Crystal	Space group	Method	Formation energy per atom [eV atom⁻¹]
Pd2Au8InSn	#2	SevenNet-l3i5 (machine-learned potential)	-0.15